- TaN(10-10) [P-6m2] on monoclinic HfO<sub>2</sub>(11-1): r²SCAN+rVV10 shortest nearest-neighbor distance across the interface 2.03 Å, interfacial dipole shift 0.118 eV
- Pt<sub>2</sub>Si(101) on t-HfO<sub>2</sub>(100): r²SCAN+rVV10 shortest nearest-neighbor distance across the interface 2.32 Å, interfacial dipole shift 0.943 eV
- Pnma PtSi(100) on P63mc GaN(10-10): r²SCAN+rVV10 shortest nearest-neighbor distance across the interface 1.74 Å, interfacial dipole shift 0.453 eV
- Sc<sub>2</sub>C(01-11) on AlN(10-10): r²SCAN+rVV10 shortest nearest-neighbor distance across the interface 2.09 Å, interfacial dipole shift -0.343 eV
- HfGe<sub>2</sub>(010) on CdF<sub>2</sub>(110): r²SCAN+rVV10 shortest nearest-neighbor distance across the interface 2.16 Å, interfacial dipole shift 0.136 eV
- I4/mmm In(110) on Fm-3m Li3Sb(111): r²SCAN+rVV10 shortest nearest-neighbor distance across the interface 2.88 Å, interfacial dipole shift 1.39 eV
- P21/m MoTe2(001) on R-3m BaTiF6(11-20): r²SCAN+rVV10 shortest nearest-neighbor distance across the interface 3.03 Å, interfacial dipole shift -0.0459 eV
- TiRu(110) on BaSnO<sub>3</sub>(100): r²SCAN+rVV10 shortest nearest-neighbor distance across the interface 1.93 Å, interfacial dipole shift 0.491 eV
- Ba<sub>3</sub>SnO(100) on LiF(100): r²SCAN+rVV10 shortest nearest-neighbor distance across the interface 2.95 Å, interfacial dipole shift 0.362 eV
- Co<sub>2</sub>MnSi(110) on SiC<sub>2</sub>N<sub>4</sub>(110): r²SCAN+rVV10 shortest nearest-neighbor distance across the interface 1.93 Å, interfacial dipole shift 0.635 eV
- I41/amd YSi2(001) on I41/amd TiO2(112): r²SCAN+rVV10 shortest nearest-neighbor distance across the interface 1.70 Å, interfacial dipole shift -0.771 eV
- PdHg(101) on BaTiF<sub>6</sub>(01-12): r²SCAN+rVV10 shortest nearest-neighbor distance across the interface 2.35 Å, interfacial dipole shift 0.262 eV
- NdZn(110) on hexagonal GaN(11-20): r²SCAN+rVV10 shortest nearest-neighbor distance across the interface 2.08 Å, interfacial dipole shift -1.08 eV
- hexagonal C(0001) on AlN(10-10): r²SCAN+rVV10 shortest nearest-neighbor distance across the interface 3.02 Å, interfacial dipole shift -0.628 eV
- Mo(110) on SrSnO<sub>3</sub>(001): r²SCAN+rVV10 shortest nearest-neighbor distance across the interface 2.01 Å, interfacial dipole shift 0.798 eV
- Pmmn Cu3Ge(001) on P63mc ZnO(10-10): r²SCAN+rVV10 shortest nearest-neighbor distance across the interface 2.02 Å, interfacial dipole shift -0.0589 eV